fluorinated α-Al2O3(1-102), with 8.2 terminal F and 8.2 bridging F per nm², band of the skeletal bend at Al bonded to three F and three O (mixed with the motion of the slab's own bonds; Al-F stretch of F bonded to three Al; 2 modes per cell), 1.2 nm² cell / PBEsol (remark: not checked against measurements; less sure, as it couples to atoms that were held) / IR band intensity per simulation cell (electric field along the surface normal) 0.0 km/mol
α-cristobalite SiO₂(101) with a single-silanol density of 4.9 nm⁻², band of the Si-O stretch of OH bonded to Ru and Si (one mode per cell) at the reacting site after the step O-Ru(C5H5)* + HCOOH → O-Ru(O2CH)* + CpH (earlier: RuCp2 binds at O-H and loses Cp as CpH), 1.6 nm² per periodic cell / rev-vdW-DF2 (remark: not checked against measurements; the product may have lower forms; less sure, as it couples to atoms that were held) / IR band intensity per simulation cell (electric field along the surface normal) 16 km/mol
clean (110) surface of molybdenum, band of the antisymmetric Si-C stretch of CH3 bonded to Mo and Si (one mode per cell) at the reacting site before the step Cl* + SiMe3* → SiMe3Cl (earlier: SiMe3Cl dissociates at its bond to Cl), 1.1 nm² per periodic cell / PBEsol (remark: not checked against measurements) / IR band intensity per simulation cell (electric field along the surface normal) 0.0 km/mol
bare p(2x2) Si(100) slab with buckled Si–Si dimers, band of the rock of CH3 bonded to N (the 3rd highest in wavenumber of 3 such; 2 modes per cell) at the reacting site after the step SiMe3(NMe2) → SiMe3* + NMe2*, 1.2 nm² per periodic cell / rev-vdW-DF2 (remark: not checked against measurements; the product may have lower forms) / IR band intensity per simulation cell (electric field along the surface normal) 0.4 km/mol
amorphous InGaZnO₄ slab bearing 6.9 OH per square nanometer of surface, band of the antisymmetric Zn-O stretch of O bonded to two Zn and Zr (one mode per cell) at the reacting site before the step O-ZrCl3* + H2O → O-ZrCl2(OH)* + HCl (earlier: ZrCl4 binds at O-H and loses Cl as HCl), 1.2 nm² per periodic cell / rev-vdW-DF2 (remark: not checked against measurements; one small patch, and a learned potential made the glass; other bonds also changed, which the equation doesn't show; less sure, as it couples to atoms that were held) / IR band intensity per simulation cell (electric field along the surface normal) 0.4 km/mol
β-Si₃N₄(0001) covered with NH₂ (6.0 nm⁻²) and NH (6.0 nm⁻²), band of the wag of NH2 bonded to Hf and Si (mixed with the twist of NH2 bonded to Hf and Si; the highest in wavenumber of 4 such; one mode per cell) at the reacting site after the step N-H* + HfBr4 → N-HfBr3* + HBr, 1.5 nm² per periodic cell / PBEsol (remark: not checked against measurements; the product may have lower forms; rough, from few k-points) / total in-plane IR intensity per cell (both components added) 320 km/mol
bare Ir(111), band of the rock of CH2 bonded to C and Zn (mixed with the rock of CH3 bonded to C; one mode per cell) at the reacting site after the step ZnEt2 → ZnEt* + Et*, 1.0 nm² cell / r2SCAN+rVV10 (remark: not checked against measurements; noisy force constants; the product may have lower forms) / IR band intensity per simulation cell (electric field along the surface normal) 0.3 km/mol
amorphous HfO2 with 6.7 OH per nm², band of the bend of OH bonded to two Hf (the highest in wavenumber of 7 such; one mode per cell) at the reacting site after the step O-HfCl3* + H2O → O-HfCl2(OH)* + HCl (earlier: HfCl4 binds at O-H and loses Cl as HCl), 1.2 nm² cell / PBEsol (remark: not checked against measurements; one small patch, and a learned potential made the glass; the product may have lower forms; rough, from few k-points) / total in-plane IR intensity per cell (both components added) 210 km/mol
AlN(10-10), with one NH2 on each top Al and one H on each top N, band of the rock of CH3 bonded to N (mixed with the rock of CH3 bonded to C; the higher in wavenumber of 2 such; 3 modes per cell) at the reacting site after the step N-H* + Hf(NEtMe)4 → N-Hf(NEtMe)3* + HNEtMe, 0.9 nm² cell / PBEsol (remark: not checked against measurements; the product may have lower forms; rough, from few k-points) / total in-plane IR intensity per cell (both components added) 240 km/mol
bare Ru(0001), band of the wag of H bonded to Ru and Si (mixed with the symmetric Ru-Si stretch of SiH bonded to three Ru; the lower in wavenumber of 2 such; one mode per cell) at the reacting site before the step Cl* + SiH3* → SiH3Cl (earlier: SiH3Cl dissociates at its bond to Cl), 1.0 nm² cell / PBEsol (remark: not checked against measurements) / IR band intensity per simulation cell (electric field along the surface normal) 0.1 km/mol
zinc-blende ZnS(110) with 1 ML of H₂S (one per surface Zn), one-third dissociated into SH and H, band of the less bonded S-H stretch of hydrogen-bonded SH2 bonded to Zn (the higher in wavenumber of 2 such; one mode per cell) at the reacting site after the step S-H* + SiMe3(NMe2) → S-SiMe3* + HNMe2, 1.2 nm² per periodic cell / r2SCAN+rVV10 (remark: not checked against measurements; the product may have lower forms) / IR band intensity per simulation cell (electric field along the surface normal) 6.3 km/mol
otherwise H-covered Si0.25Ge0.75(001)-2×1, band of the rock of BH2 bonded to two Si (mixed with the twist of BH2 bonded to two Si; one mode per cell) at the reacting site after the step B2H6(g) → BH3* + BH3(g) (at the two atoms of one dimer (bare Si and bare Si)), 2.5 nm² cell / rev-vdW-DF2 (remark: not checked against measurements; the product may have lower forms) / IR band intensity per simulation cell (electric field along the surface normal) 0.0 km/mol